{"compound": "Pd3Au2Cu3", "space_group": "Pmmm", "system": "Pt-for-Pd substitution (Pt(Pd)) (site 2 of 3), 1/12 substitution", "method": "DFT (r2SCAN)", "unit-cell edge length a [Å]": 3.710, "unit cell dimension b [Å]": 3.951, "c lattice constant [Å]": 7.842, "average distance from the impurity site to the 12 nearest atoms [Å]": 2.710, "change in cell volume per atom [%]": 0.090}